BiYSr2Se5 (Cm, No. 8)
functional: r²SCAN
cell volume per atom: 31.4 Å^3/atom

InTlSiF6 (Cmme, No. 67)
functional: HSE
computed E_gap: 3.00 eV

IrRu2O5 (Pmn2_1, No. 31)
functional: r²SCAN
crystallographic density D_x: 9.33 g/cm³
decomposition energy ΔE_d (compound minus competing phases): 303 meV per atom
cohesive energy: 5.02 eV atom⁻¹
N(E_F): 0.54 per eV per atom

TaZn2Y2N5 (P1, No. 1)
functional: r²SCAN
crystallographic density D_x: 6.96 g/cm³
decomposition energy ΔE_d (compound minus competing phases): 37 meV per atom
cohesive energy: 5.47 eV atom⁻¹